Computed values

hybrid DFT (HSE06) predicts that Li3Al2VO6 [C2/m] has a sizes of the largest moments within atomic spheres (V) of 1.54 μB. hybrid DFT (HSE06) gives Mn3FeSn2(PO4)6 [P1] a sizes of the largest moments within atomic spheres (Mn) of 4.12 μB and a sizes of the largest moments within atomic spheres (Fe) of 4.00 μB. hybrid DFT (HSE06) predicts that AgPd2AuF8 [P-1] has a sizes of the largest moments within atomic spheres (Au) of 0.60 μB and a sizes of the largest moments within atomic spheres (Ag) of 0.56 μB. hybrid DFT (HSE06) gives KNiPO4 [Pna21] a sizes of the largest moments within atomic spheres (Ni) of 1.70 μB. hybrid DFT (HSE06) gives LaNiRhSbAs [P4/nmm] a sizes of the largest moments within atomic spheres (Rh) of 0.40 μB. hybrid DFT (HSE06) gives Sr2AlMoO6 [I4/mmm] a sizes of the largest moments within atomic spheres (Mo) of 0.48 μB. hybrid DFT (HSE06) predicts that CaFe2O2(AsO4)2 [C2/m] has a sizes of the largest moments within atomic spheres (Fe) of 3.30 μB and a sizes of the largest moments within atomic spheres (O) of 0.13 μB. hybrid DFT (HSE06) predicts that Na4AgVCl8 [Cmmm] has a sizes of the largest moments within atomic spheres (V) of 1.77 μB.